GaRuV (I4mm)
functional: DFT-PBEsol
C13: 179.2 GPa
C33: 258.7 GPa
C44: 115.3 GPa
isotropically averaged Drude plasma energy: 3.485 eV
ωp (basal plane): 3.634 eV
intraband plasma energy for polarisation parallel to the c axis: 3.164 eV

CaS₄Sr₃ (P4/mmm)
functional: DFT-PBEsol
C13: 19.44 GPa
C33: 126.5 GPa
C44: 27.51 GPa
isotropic Poisson ratio (VRH): 0.232
longitudinal sound speed in the polycrystalline material: 5.422 km s⁻¹
transverse sound velocity vt of the polycrystalline aggregate: 3.205 km s⁻¹

KNaS (P63/mmc)
functional: DFT-PBEsol
C13: 14.75 GPa
C33: 16.86 GPa
C44: 18.77 GPa
isotropic Poisson ratio (VRH): 0.224
longitudinal sound speed in the polycrystalline material: 4.447 km s⁻¹
transverse sound velocity vt of the polycrystalline aggregate: 2.653 km s⁻¹

BaCu₂F₂S₂Sr (P4mm)
functional: BEEF-vdW
C13: 41.31 GPa
C33: 83.32 GPa
C44: 31.17 GPa
isotropic Poisson ratio (VRH): 0.292
longitudinal sound speed in the polycrystalline material: 4.291 km s⁻¹
transverse sound velocity vt of the polycrystalline aggregate: 2.326 km s⁻¹

MgZn4Te5 (I-4m2)
functional: DFT-PBEsol
C13: 37.89 GPa
C33: 66.40 GPa
C44: 25.42 GPa
isotropic Poisson ratio (VRH): 0.312
longitudinal sound speed in the polycrystalline material: 3.736 km s⁻¹
transverse sound velocity vt of the polycrystalline aggregate: 1.954 km s⁻¹

CdMg₂O₅Zn₂ (I4̄m2)
functional: HISS
C13: 123.1 GPa
C33: 162.9 GPa
C44: 66.15 GPa
isotropic Poisson ratio (VRH): 0.357
longitudinal sound speed in the polycrystalline material: 6.267 km s⁻¹
transverse sound velocity vt of the polycrystalline aggregate: 2.951 km s⁻¹

I₃K₂Na (I4/mmm)
functional: DFT-PBEsol
C13: 4.39 GPa
C33: 31.64 GPa
C44: 4.15 GPa
isotropic Poisson ratio (VRH): 0.282
longitudinal sound speed in the polycrystalline material: 2.575 km s⁻¹
transverse sound velocity vt of the polycrystalline aggregate: 1.418 km s⁻¹

Al₂Co₃Cu (P4mm)
functional: DFT-HSE06
remark: doubtful: it relaxed to a cell whose proportions differ from the given one's by over 8%
C13: 91.40 GPa
C33: 175.5 GPa
C44: 95.29 GPa
maximum spin magnetic moment on a single atom: 1.868 Bohr magnetons
isotropic Poisson ratio (VRH): 0.272
longitudinal sound speed in the polycrystalline material: 5.661 km s⁻¹